Computed values

MnS (Fm-3m, No. 225) was studied in PBE, where its net magnetization equals 2.4 Bohr magnetons per atom.

Within r2SCAN, a (110) slab of Mn2PdNi (slab thickness of about 8 Å, surface indexed in the ordered cell) is found to have a net magnetization of 2.3 Bohr magnetons per atom.

Within PBEsol, the (110) surface of D03 Fe3Ga (Fm-3m) (8.0 Å film) is found to have a net magnetization of 1.7 Bohr magnetons per atom.

MoSi3C4 (P-43m, No. 215) was studied in PBE (remark: not the ground state; doubtful), where its net magnetization equals 0.2 Bohr magnetons per atom.

Within PBEsol, B2 FeCo(110) surface (11.9 Å slab) is found to have a net magnetization of 2.2 Bohr magnetons per atom.

Within PBE, an isolated sheet of FeCl2 (R-3m, No. 166) (layer count 1) is found to have a net magnetization of 1.3 Bohr magnetons per atom.

Within r²SCAN+rVV10, HfVS4 (P2/m, No. 10) is found to have a net magnetization of 0.2 Bohr magnetons per atom.

MnFeCo2P2 (Pmn21, No. 31) was studied in r2SCAN, where its net magnetization equals 0.9 Bohr magnetons per atom.

NiAs-type CrSb(10-10) surface (P63/mmc, No. 194) (10.1 Å slab) was studied in AM05, where its net magnetization equals 1.4 Bohr magnetons per atom.

Within PBE+D3(BJ), a sheet of VSnS2Se2 (Pm) (2 layers) (remark: doubtful: differences from other cells or methods may come from unequal k-meshes, smearings or other settings) is found to have a net magnetization of 0.1 Bohr magnetons per atom.

hexagonal Gd2O3 (P-3m1) was studied in PBEsol, where its net magnetization equals 2.8 Bohr magnetons per atom.

A (001) film of TiSi (about 10 Å thick, with Al for the outermost Si) was studied in PBEsol, where its net magnetization equals 0.2 Bohr magnetons per atom.

Within PBE, FeCu3 (P4/mmm, No. 123) is found to have a net magnetization of 0.7 Bohr magnetons per atom.

Within revPBE, Mn2ZnAl (P4/mmm) is found to have a net magnetization of 1.3 Bohr magnetons per atom.

Within WC, Fe3Co2Ni (P2/m, No. 10) is found to have a net magnetization of 2.0 Bohr magnetons per atom.

Mn2Sb(100) surface (P4/nmm, No. 129) (7.7 Å slab) was studied in RPBE (remark: not the ground state), where its net magnetization equals 2.0 Bohr magnetons per atom.